Compound; Space group; Functional; Calculated min. direct gap [eV]; experimental value
CsYZnSe3; Cmcm; HSE06; 3.12; band gap = 2.41 eV (orthorhombic, single crystal, (010) face)
K2CdPb; Cmcm; HSE06; 0.43; -
Rb2LiScCl6; Fm-3m; HSE06; 5.36; -
barium tungstate; Cmcm; HSE06; 6.28; -
LiAlAsCl7; P63mc; HSE06; 5.44; -
RbCoGe2O6; P-31m; HSE06; 5.04; -
Pb2PtI6; P21/c; HSE06; 2.47; -
Rb2AgGaI6; P21/c; HSE06; 1.01; -